According to DFT (r2SCAN), hexagonal YI (P-6m2) (face: (0 0 1)) (remark: with most of the surface rearranged) has a contribution of {0001} to the surface area of the equilibrium crystal shape (ECS) of 27 %. According to DFT (r2SCAN), trigonal Nb2Mg2C (P-3m1) (face: (0 0 1)) has a contribution of {0001} to the surface area of the equilibrium crystal shape (ECS) of 49 %. At the DFT (r2SCAN) level, trigonal LiSbTeO6 (P-31c) (face: (0 0 1)) shows a contribution of {0001} to the surface area of the equilibrium crystal shape (ECS) of 64 %. According to DFT (r2SCAN), trigonal TlSbTeO6 (P-31c) (face: (0 0 1)) has a contribution of {0001} to the surface area of the equilibrium crystal shape (ECS) of 62 %. At the r2SCAN+rVV10 level, trigonal Dy2CF2 (P-3m1) (face: (0 0 1)) shows a contribution of {0001} to the surface area of the equilibrium crystal shape (ECS) of 46 %. According to DFT (r2SCAN), Mg2Ti2C (P-3m1) (face: (0 0 1)) has a contribution of {0001} to the surface area of the equilibrium crystal shape (ECS) of 33 %. At the r2SCAN+rVV10 level, B8 AlAs (remark: with most of the surface rearranged) shows a contribution of {0001} to the surface area of the equilibrium crystal shape (ECS) of 0.0 %. At the r2SCAN+rVV10 level, Cs2Ir3Sb3 (P63/mcm) (face: (0 0 1)) (remark: with most of the surface rearranged) shows a contribution of {0001} to the surface area of the equilibrium crystal shape (ECS) of 25 %. At the DFT (r2SCAN) level, trigonal Be2MgN2 (P-3m1) (face: (0 0 1)) shows a contribution of {0001} to the surface area of the equilibrium crystal shape (ECS) of 12 %. At the r2SCAN+rVV10 level, hexagonal La5Te3 (P6_3/mcm) shows a contribution of {0001} to the surface area of the equilibrium crystal shape (ECS) of 0.0 %. At the r2SCAN+rVV10 level, trigonal Hf2InGeTe2 (P-3m1) shows a contribution of {0001} to the surface area of the equilibrium crystal shape (ECS) of 49 %. At the DFT (r2SCAN) level, PtAg2 (P63/mmc) (face: (0 0 1)) shows a contribution of {0001} to the surface area of the equilibrium crystal shape (ECS) of 21 %.